First-principles data

formula  case  functional  remark  result
otherwise adsorbate-free Si(001) 2×1 surface with one Ge atom in the subsurface directly under the adsorption site  reaction SiH2Cl* → SiHCl* + H* (decomposition of an adsorbed fragment; the group's H moves to a surface Si atom that is three or more bonds from its site, and its Si atom bonds to a surface Si atom that is two bonds from its site) at the two atoms of one dimer (Si-SiH2Cl and Si-Cl), 2.36 nm² simulation cell  transition-state theory on rev-vdW-DF2//r²SCAN+rVV10  r2SCAN+rVV10 missed its lab check on barriers; a bare dimer is flat rather than buckled in some state; a lower path may exist; a spin crossing wasn't calculated; its electronic state is in doubt  log10 of the rate constant of crossing the barrier in s⁻¹ (400 °C) 5.5; log10 of the rate constant of crossing the barrier in s⁻¹ (600 °C) 7.2; log10 of the rate constant of crossing the barrier in s⁻¹ (800 °C) 8.2; log10 of the rate constant of crossing the barrier in s⁻¹ (1000 °C) 9.0
otherwise Cl-covered Si(001)-2×1  reaction C2H4(g) → C2H4* (addition to dangling bonds; one C atom bonds to each site) at the two atoms of one dimer (bare Si and bare Si), 2.36 nm² cell  transition-state theory on rev-vdW-DF2//r²SCAN+rVV10  r2SCAN+rVV10 missed its lab check on barriers  log10 of the rate constant of crossing the barrier in s⁻¹ (from the adsorbed state, 400 °C) 11.9; log10 of the rate constant of crossing the barrier in s⁻¹ (from the adsorbed state, 600 °C) 12.0; log10 of the rate constant of crossing the barrier in s⁻¹ (from the adsorbed state, 800 °C) 12.1; log10 of the rate constant of crossing the barrier in s⁻¹ (from the adsorbed state, 1000 °C) 12.2
hydroxylated (101) surface of α-cristobalite SiO2 with 4.9 single silanol groups nm⁻²  etch step (*NH)3SiF + HF(g) + H2O(g) → (*NH)2SiF2 + *NH2 + H2O(g) (HF breaking the Si-N back bond, with H2O as the proton's relay; NH in place of three of the site's O neighbours), in-plane supercell area: 1.63 nm2  transition-state theory on ωB97M-V//r²SCAN+rVV10 with a CCSD(T) cluster correction  r2SCAN+rVV10 missed its lab check on barriers; a lower path may exist  log10 of the rate constant of crossing the barrier in s⁻¹ (from the adsorbed state, 25 °C) -12.4; log10 of the rate constant of crossing the barrier in s⁻¹ (from the adsorbed state, 250 °C) -2.2; log10 of the rate constant of crossing the barrier in s⁻¹ (from the adsorbed state, 600 °C) 3.1
H-covered silicon (001) surface with 2×1 periodicity, apart from the reaction site, containing one subsurface As atom just under the reaction site  reaction Cl* + H* → HCl(g) (recombinative desorption) at neighbouring atoms of two dimers in one row (Si-Cl and Si-H), 2.36 nm² simulation cell  transition-state theory on HSE06-D3(BJ)//r²SCAN+rVV10  r2SCAN+rVV10 missed its lab check on barriers; its electronic state is in doubt; the products lie above the transition state  log10 of the rate constant of crossing the barrier in s⁻¹ (400 °C) -1.0; log10 of the rate constant of crossing the barrier in s⁻¹ (600 °C) 2.3; log10 of the rate constant of crossing the barrier in s⁻¹ (800 °C) 4.4; log10 of the rate constant of crossing the barrier in s⁻¹ (1000 °C) 5.8
uncovered GaN(10-10) surface  reaction MoO2Cl2 → MoO2Cl* + Cl* (dissociative adsorption), 0.99 nm² simulation cell  transition-state theory on rev-vdW-DF2//r²SCAN+rVV10  r2SCAN+rVV10 missed its lab check on barriers; a higher saddle may lie on the way; the saddle covers only a later part of the step; the saddle may be that of another motion  log10 of the rate constant of crossing the barrier in s⁻¹ (from the start of the path, 100 °C) 5.8; log10 of the rate constant of crossing the barrier in s⁻¹ (from the start of the path, 200 °C) 7.2; log10 of the rate constant of crossing the barrier in s⁻¹ (from the start of the path, 300 °C) 8.1; log10 of the rate constant of crossing the barrier in s⁻¹ (from the start of the path, 400 °C) 8.7
NH2/NH-terminated β-Si3N4(0001) (6.0 and 6.0 nm⁻², respectively)  etch step (*N)2(*NH)Si(NH2) + HF(g) + NH3(g) → (*N)(*NH)SiF(NH2) + *NH + NH3(g) (HF breaking the Si-N back bond (to *N), with NH3 as the proton's relay), in-plane supercell area: 1.50 nm2  transition-state theory on ωB97M-V//r²SCAN+rVV10 with a CCSD(T) cluster correction  r2SCAN+rVV10 missed its lab check on barriers  log10 of the rate constant of crossing the barrier in s⁻¹ (from the adsorbed state, 25 °C) -18.6; log10 of the rate constant of crossing the barrier in s⁻¹ (from the adsorbed state, 250 °C) -5.4; log10 of the rate constant of crossing the barrier in s⁻¹ (from the adsorbed state, 600 °C) 1.7
otherwise clean Ge(001)-2×1, strained by −3.0% in its plane  reaction BH2* → BH* + H* (decomposition of an adsorbed fragment; the group's H moves to a surface Ge atom that is two bonds from its site, and its B atom bonds to a surface Ge atom that is bonded to its site) at the two atoms of one dimer (Ge-BH2 and Ge-H), 2.41 nm² cell  transition-state theory on RPBE//r²SCAN+rVV10  r2SCAN+rVV10 missed its lab check on barriers; the surface rearranged as it relaxed  log10 of the rate constant of crossing the barrier in s⁻¹ (300 °C) -0.3; log10 of the rate constant of crossing the barrier in s⁻¹ (400 °C) 1.7; log10 of the rate constant of crossing the barrier in s⁻¹ (500 °C) 3.2
hydroxylated α-Al2O3(0001) surface (15.3 bridging OH nm⁻²)  reaction O-H* + O-SiH3* → (O)2SiH2* + H2 (later ligand exchange; following O-H* + SiH3(NiPr2) → O-SiH3* + HNiPr2; the grafted Si is bonded to one O of the surface), 1.37 nm² simulation cell  transition-state theory on HSE06-D3(BJ)//r²SCAN+rVV10  r2SCAN+rVV10 missed its lab check on barriers  log10 of the rate constant of crossing the barrier in s⁻¹ (100 °C) -4.6; log10 of the rate constant of crossing the barrier in s⁻¹ (200 °C) -1.1; log10 of the rate constant of crossing the barrier in s⁻¹ (300 °C) 1.2; log10 of the rate constant of crossing the barrier in s⁻¹ (400 °C) 2.9